DFT results

With ωB97M-V/SMD//B3LYP-D4, we obtain for the aqueous cleavage of the Zr-O bond of Zr(OH)F2-OZr(OH)3 (a cluster model of ZrO2) by HF with H3O⁺ (3 further explicit waters, etchant at 1 mol/L, its parts already together, a path on which the metal first binds the new group) (remark: this method missed its lab check; includes the metal's uptake of water; the metal may hold too few waters; forms with a further bridge, which can be much lower, were left out) an electronic complexation energy (reactant complex minus separated reactants) of -220.6 kJ/mol, an electronic energy of TS1 (Zr–F bond formation) relative to the isolated reactants of -196.9 kJ/mol, an electronic energy of the 1st intermediate (target bond intact, non-water ligand added to the metal) minus the sum of the electronic energies of the isolated reactants of -260.3 kJ/mol, a ΔE(TS2, 2 H transfers) relative to separated reactants of -207.3 kJ/mol, an electronic energy of IM2 (uncleaved, with a new non-water group attached to the metal) relative to the sum of the isolated reactant energies of -262.5 kJ/mol and an electronic energy of TS3 (Zr-O bond cleavage) relative to the separated reactants of -211.1 kJ/mol.
Calculations on the aqueous cleavage of the Ge-Ge bond of Ge(GeH3)2(OH)-GeH3 (a cluster model of germanium) by NH2O⁻ (3 further explicit waters, etchant at 1 mol/L, associative path) with ωB97M-V/SMD//B3LYP-D4 (remark: this method missed its lab check) yield an electronic complexation energy (reactant complex minus separated reactants) of -59.2 kJ/mol, a relative electronic energy of TS1 (Ge–O formation and H transfer, separated reactants set to zero) of -28.3 kJ/mol, an electronic energy of adduct IM1 with respect to the separated reactants of -49.4 kJ/mol, an INT2 electronic energy relative to infinitely separated reactants (bond broken, new substituent on the central atom) of -10.3 kJ/mol, an electronic energy of the hydrogen-transfer transition state (TS3) referenced to the infinitely separated reactants of 29.4 kJ/mol and an electronic energy of the exit-channel complex relative to the separated-reactant asymptote of -43.3 kJ/mol.
Calculations on the aluminum silicate model compound SiF3-OAl(OH)2(H2O) undergoing Si–O cleavage by HF2⁻ in aqueous medium (associative pathway, 3 additional explicit waters, etchant concentration 1 mol/L) with ωB97M-V/SMD//B3LYP-D4 (remark: this method missed its lab check; includes the metal's uptake of water; the metal may hold too few waters; forms with a further bridge, which can be much lower, were left out) yield an electronic complexation energy (reactant complex minus separated reactants) of -77.7 kJ/mol, an electronic energy of TS1 (Si–F bond formation) relative to the isolated reactants of -72.7 kJ/mol, an electronic energy of adduct IM1 with respect to the separated reactants of -101.6 kJ/mol, a ΔE(TS2, 2 H transfers) relative to separated reactants of -89.2 kJ/mol, an electronic energy of the addition intermediate Int2 relative to the separated-reactant asymptote of -94.2 kJ/mol and an electronic energy of the third transition state relative to the separated reactants (Si-F forms and 2 H transfers) of -83.5 kJ/mol.
Calculations on the aqueous SiF3-OSi(OH)3 + OH⁻ reaction (Si–O cleavage, SiO2 cluster model) (1 M etchant, no further explicit water, associative path) with ωB97M-V/SMD//B3LYP-D4 (remark: this method missed its lab check; with so few waters the separated reactants lie too high, so the etchant seems too reactive) yield an electronic complexation energy (reactant complex minus separated reactants) of -103.2 kJ/mol, a relative electronic energy of TS1 (Si–O formation and H transfer, separated reactants set to zero) of -101.6 kJ/mol, a relative electronic energy of the adduct intermediate (separated reactants set to zero) of -184.0 kJ/mol, an electronic energy of TS2 (Si-O bond cleavage and H transfer) relative to the separated reactants of -89.6 kJ/mol and an electronic energy of the exit-channel complex relative to the separated-reactant asymptote of -131.9 kJ/mol.